stannite Cu2CdSnS4 (space group I-42m), Mo substituting for Sn, 1 in 5 by LDA (remark: doubtful: it includes the strain energy of another functional's geometry) => substitution energy 0.74 eV
Cd3ZnSeTe3 (space group Pmm2), Sb substituting for Cd (Sb(Cd)) (next to 1 Se and 3 Te), 1-in-12 replacement by HSE06 (remark: doubtful) => calculated largest eigenvalue gap in the neighborhood of the Fermi level 0.607 eV
Y8GeP3Se4 (space group R-3m), Cl substituting for P (Cl(P)), 1-in-6 replacement by PBEsol => substitution energy 0.63 eV
SrGe2 (space group R-3m), (11-20) surface plane, 4.1-Å-thick slab by PBEsol => specific surface energy 0.68 J/m^2
Ca2HFCl2 (space group P-4m2) by r2SCAN+D3(BJ) => calculated band gap 4.82 eV
SrIr2In2 (space group P4/nmm) by r2SCAN+rVV10 (remark: doubtful: it includes the strain energy of another functional's geometry) => formation energy per atom -0.31 eV per atom
Mg3Y3Cu2Ga (space group P-62m), (10-10) surface plane, 12.9-Å-thick slab by HISS => electron work function 3.14 eV
Ba2Zn6In (space group P-3m1) by PBEsol => cell volume per atom 22.0 Å3/atom
NbCo2Ni2Ag (space group Imm2) by PBEsol => mass per unit volume 9.915 g/cm3, average distance from each atom to its closest neighbor 2.469 Å, cell parameter a 4.657 Å, b lattice parameter 4.695 Å, c 6.680 Å, mean interatomic distance between cobalt and its 6 nearest neighbouring atoms 2.343 Å
Mg3LaY2Ir3 (space group Amm2), (010) surface plane, 18.8-Å-thick slab by r2SCAN+SOC => electron work function 2.99 eV
Pd3AuSn (space group C2/c), (001) surface, 9.2 Å film by HSE06 => N(E) within ~0.2 eV of E_F 0.360 states/eV per atom
Ir2Ni8Zn (space group C2/m), Pt substituting for Ir (Pt(Ir)), 1-in-6 replacement by BEEF-vdW (remark: doubtful: it includes the strain energy of another functional's geometry) => substitution energy -0.07 eV